Task: estimate the PBEsol result for GeSi7 [Cm] (remark: doubtful).
Answer: mean electron mass 0.26 m_e

Q: What does PBE give for InGa2Al2As5 [Cm] (+1% uniaxial strain along [010])?
A: The mean electron mass is 0.04 m_e.

Q: What does r2SCAN give for γ-Ca2SiO4 [Pnma] (-4.5% biaxial strain in the (001) plane, other dimensions held)?
A: The mean electron mass is 0.62 m_e.

Task: estimate the PBEsol result for AlTaO4 [Cmc21] (+4.5% shear strain between [001] and [010]) (remark: doubtful).
Answer: mean electron mass 2.15 m_e

Q: What does PBEsol give for 2H-SiC [P63mc]?
A: The mean electron mass is 0.35 m_e.
Measurements on SiC (phase not stated) find an electron mass of 0.6 m_e (mean value).

Q: What does PBE give for HfZrO4 [P21/c] (+1.12% shear strain between [001] and [010]) (remark: doubtful)?
A: The mean electron mass is 0.78 m_e.

Task: estimate the PBE+D3 result for Sn3SSe5 [R3] (+0.75% biaxial strain in the (0001) plane).
Answer: mean electron mass 0.31 m_e

Q: What does GFN1-xTB (tight binding) give for SnSi5C6 [Cm] (+1.5% uniaxial strain along [001])?
A: The mean electron mass is 0.72 m_e.

Task: estimate the PBE result for GeSi2O6 [C222].
Answer: mean electron mass 0.55 m_e

Task: estimate the PBEsol result for CdZn3S2Se2 [P3m1].
Answer: mean electron mass 0.12 m_e

Q: What does r2SCAN give for CdMgSSe [Pmm2]?
A: The mean electron mass is 0.20 m_e.

Task: estimate the LDA result for YSeH [P-6m2] (+1% biaxial strain in the (0001) plane).
Answer: mean electron mass 0.27 m_e

Q: What does PBEsol give for Sc2Y3In3O12 [R3]?
A: The mean electron mass is 0.39 m_e.

Task: estimate the WC result for HfGeO4 [I-4m2].
Answer: mean electron mass 0.52 m_e

Q: What does PBEsol+D3(BJ) give for alpha-LiGaO2 [R-3m] (+2.4% uniaxial strain along [11-20])?
A: The mean electron mass is 0.39 m_e.

Task: estimate the r2SCAN result for vacancy-ordered double perovskite Rb2SnBr6 (-2.25% biaxial strain in the (001) plane, other dimensions held).
Answer: mean electron mass 0.33 m_e

Q: What does r2SCAN give for HgBe2S3 [P63mc]?
A: The mean electron mass is 0.27 m_e.

Q: What does PBEsol give for Al4P2AsSb [Pmm2] (at 3 GPa)?
A: The mean electron mass is 0.26 m_e.

Q: What does PBE give for Zn3SO2 [Cmc21] (+1.5% biaxial strain in the (001) plane)?
A: The mean electron mass is 0.15 m_e.

Task: estimate the RPBE result for CaPbZr2O6 [I-42m] (on the lattice of SrPbZr2O6) (remark: doubtful).
Answer: mean electron mass 0.52 m_e

Task: estimate the PBEsol result for KLiNb2O6 [R32].
Answer: mean electron mass 0.48 m_e

Q: What does r2SCAN+rVV10 give for Al3B4N7 [Cm]?
A: The mean electron mass is 0.46 m_e.

Task: estimate the PBE result for InAl2GaO6 [Cm].
Answer: mean electron mass 0.29 m_e

Task: estimate the PBEsol result for SiO2 [P1] (+2% biaxial strain in the (001) plane, other dimensions held).
Answer: mean electron mass 0.58 m_e
As measured, SiO2 (amorphous) has an electron mass of 0.5 m_e (film, tunnelling effective mass, thermally grown thin oxide, Fowler-Nordheim tunnelling).